| formula | symmetry | functional | remark | result |
|---|---|---|---|---|
| trigonal K₂O₂₁S₆Sn | P3̄ | r²SCAN | - | CBM effective mass 3.60 m_e |
| Yb2Be2NiSi2O10 | P21/c | r2SCAN+U | - | minimum Be–O interatomic distance 1.57 angstrom; minimum Si–O interatomic distance 1.61 angstrom; minimum Ni–O interatomic distance 2.04 angstrom; minimum Yb–O interatomic distance 2.27 angstrom |
| cubic Cl₆Fr₂InLa | Fm3̄m | r2SCAN+rVV10 shifted to the HSE06 gap | - | direct absorption onset at α = 10 μm⁻¹ 4.13 eV; coefficient of direct absorption for 589 nm light 0.00 per μm; ideal solar conversion efficiency of a 0.5 micron thick PV cell without phonon-assisted absorption 0.0 % |
| rhombohedral Rh₁₂Si₆Sr | R3̄m | r²SCAN | - | mean Bader charge on strontium atoms 1.49 e; mean Bader charge on rhodium atoms -0.67 e; mean Bader charge on silicon atoms 1.10 e |
| tetragonal O₆SeY₂ | I4₁/acd | r²SCAN | - | B/G ratio 2.15; longitudinal wave speed cL 6.30 km/s; transverse sound velocity 3.37 km/s; average speed of sound 3.77 km/s; Debye temperature 482 K; theoretical minimum κL 1.3 W/m-K |
| cubic ErF₆V | Fm3̄m | HSE06 | 4f levels left out | calculated minimum direct band gap 3.72 eV |
| triclinic C₁₆H₂₆NiO₂S₄ | P1̄ | r2SCAN+rVV10 shifted to the HSE06 gap | - | principal index of refraction at λ = 589 nm with vibration direction 32° from c 1.62; refractive index at 589 nm for light polarized at 36° to a 1.85; refractive index at 589 nm for light polarized at 39° to b 1.91 |
| orthorhombic Cs₂HSb | Pnma | r2SCAN+rVV10 | - | volume 46.7 Å3/atom |
| monoclinic BiPd₈Te₂ | Cm | r²SCAN | - | ρλ product along the least favorable axis 25.0 ×10⁻¹⁶ Ω m² |
| tetragonal Cl₅CuRbTl₂ | I4/mcm | r2SCAN+rVV10 | - | magnitude of the Cu spin magnetic moment with spin-orbit coupling 0.45 μB; net spin magnetic moment including spin–orbit interaction 0.99 μB per formula unit |
| monoclinic F₁₀MoRb₄ | Cm | r2SCAN shifted to the HSE06 gap | - | static refractive index n(0) 1.52; high-frequency relative permittivity 2.31; index of refraction n for 589 nm light 1.55; long-wavelength refractive-index anisotropy 0.025; birefringence at 589 nm 0.044; direct absorption onset at α = 1 μm⁻¹ 2.58 eV |
| cubic Co₂₈Ni | I4̄3m | r²SCAN | - | magnetic moment on the nickel atom 0.69 μB |
| TlOsHCl6 | Cm | r2SCAN+rVV10 shifted to the HSE06 gap | - | principal index of refraction at λ = 589 nm with vibration direction 45° from c 2.00; principal index of refraction at λ = 589 nm with vibration direction 46° from c 2.15; refractive index at 589 nm for light polarized at 39° to b 2.33 |
| tetragonal InPd₂Zn | P4/mmm | r²SCAN | - | EFG Vzz (Pd) 2.75 ×10²¹ V/m²; ηQ(Pd) 0.81; magnitude of e²qQ/h at the Pd site 44.0 MHz; highest pure quadrupole resonance frequency of palladium 12.0 MHz; EFG Vzz (Zn) -1.01 ×10²¹ V/m²; ηQ(Zn) 0.00 |
| C14H21NO | P21 | r2SCAN+rVV10 | - | EFG Vzz (O) -17.2 ×10²¹ V/m²; ηQ(O) 0.22; magnitude of e²qQ/h at the O site 10.7 MHz; highest pure quadrupole resonance frequency of oxygen 3.17 MHz; EFG Vzz (N) -11.3 ×10²¹ V/m²; ηQ(N) 0.01 |
| Hf3Pd2Al7 | R-3m | r²SCAN | - | EFG Vzz (Pd) 1.92 ×10²¹ V/m²; ηQ(Pd) 0.00; magnitude of e²qQ/h at the Pd site 30.6 MHz; highest pure quadrupole resonance frequency of palladium 9.18 MHz |
| tetragonal HgSe | P4₂/mnm | r2SCAN+rVV10 | - | Fermi-level density of states 0.006 per eV per atom |
| orthorhombic LiMnO₈Pu₂ | Cmmm | r2SCAN+U | - | minimum Mn–O interatomic distance 1.86 angstrom; minimum Pu–O interatomic distance 1.90 angstrom; minimum Li–O interatomic distance 1.96 angstrom |
| cubic NbRuTaW | F4̄3m | r²SCAN | - | ε1 at 633 nm -11; dielectric loss factor ε″ at 633 nm wavelength 49 |
| monoclinic SSe₂Sr₆Te₃ | C2/m | r2SCAN+rVV10 | - | conduction-band density-of-states effective mass 0.94 m_e; CB effective density of states at 300 K 2.3e+19 cm^-3; energy separation to the next conduction band 0.54 eV; mh 0.71 m_e; density-of-states mass md* for holes 1.1 m_e; valence-band effective DOS at 300 K 2.8e+19 cm^-3 |
| rhombohedral AuF₆Fe | R3̄ | r2SCAN+U shifted to the HSE06 gap | - | refractive index for 589 nm light polarised normal to the c axis 1.90; refractive index nc at 589 nm 1.96 |
| triclinic C₁₆H₁₂ClNOS | P1̄ | r2SCAN+rVV10 | - | energy above the convex hull 241 meV atom⁻¹; cohesive energy (E_coh) 5.16 eV atom⁻¹; density 1.48 g cm⁻³ |
| monoclinic C₄H₆F₄O₂ | P2₁/c | r2SCAN+rVV10 | - | average Bader volume of C 5.7 Å3; average Bader volume of H 4.4 Å3; average Bader volume of O 14.9 Å3; average Bader volume of F 13.9 Å3 |
| Ba2MnZrS5 | Cmc21 | r2SCAN+rVV10 | - | conduction-band density-of-states effective mass 0.99 m_e; CB effective density of states at 300 K 2.5e+19 cm^-3; gap to the next-higher conduction band in the same spin channel 0.23 eV; mh 6.4 m_e; density-of-states mass md* for holes 5.8 m_e; valence-band effective DOS at 300 K 3.5e+20 cm^-3 |